Simulation summary

Formula, Symmetry, Case, Theory, Remark, Result
monoclinic Ca₃IrO₆(101̄) surface, P2₁/c, "O termination above O, from the bulk band edges", r2SCAN, -, electron affinity 5.11 eV
Mg2TeSe, Cm, "F on Te's site, site 2a at 0.43 0 0.8", r2SCAN+rVV10 with HSE06 band edges, -, unpaired electrons (charge +1) 0.00; unpaired electrons (charge 0) 1; unpaired electrons (charge -1) 0.00
Ca7Ni4Sn13, P4/m, "(100) surface, ending in Ca over Ca and Sn", r2SCAN, -, work function 2.91 eV
cubic Y₂ZnSe₄, Fd3̄m, Se-on-Zn antisite (SeZn), r2SCAN+rVV10 with HSE06 band edges, further charges may be stable, unpaired electrons (charge +2) 0.00; unpaired electrons (charge +1) 1; unpaired electrons (charge 0) 0.00
Nb4NiP, P4/mcc, "(001) surface, ending in half a plane of NiP over 4 Nb", r2SCAN, -, outer atoms move out from slab middle (Ni) -0.07 Å; outer atoms move out from slab middle (P) -0.13 Å
ScGa3N4, Cm, "neutral N vacancy, site 2a at 0.56 0 0.24, N-rich", r2SCAN, -, unrelaxed formation energy 3.76 eV; change of net moment 1 μB
tetragonal SrRu₂P₂(001) surface, I4/mmm, a half-occupied layer of Sr termination above P, r2SCAN, -, surface energy 0.86 J/m²
chalcopyrite Ga2AsP, I-42d, P on Ga's site, r2SCAN with HSE06 band edges, -, unpaired electrons (charge +2) 0.00; unpaired electrons (charge +1) 1; unpaired electrons (charge 0) 0.00; unpaired electrons (charge -1) 1; unpaired electrons (charge -2) 0.00
tetragonal ordered GeTe₀.₈Se₀.₂(1110) surface, I4/mmm, Ge₅Te₄Se termination above Ge₅Te₄Se, r2SCAN+rVV10, -, outer atoms move out from slab middle (Te) 0.02 Å; outer atoms move out from slab middle (Se) -0.22 Å
tetragonal LaPd₂SbP(001) surface, P4/nmm, "a half-occupied layer of La termination above Pd and, on the other side, a half-occupied layer of La termination above Sb", r2SCAN, -, mean surface energy 1.32 J/m²; mean tensile surface stress averaged over directions 0.3 N/m
cubic MgAl₇(110) surface, Fm3̄m, "4 Al termination above MgAl₃ and, on the other side, MgAl₃ termination above 4 Al", r2SCAN, -, mean surface energy 1.02 J/m²; mean tensile surface stress averaged over directions 1.7 N/m
rhombohedral ordered ZnSe₀.₈S₀.₂, R3m, "substitutional N on the S site (NS), growth conditions most conducive to defect formation", r2SCAN with HSE06 band edges, -, formation energy with Fermi level at valence band top (charge +1) 3.08 eV; formation energy with Fermi level at valence band top (charge 0) 2.81 eV; formation energy with Fermi level at valence band top (charge -1) 2.92 eV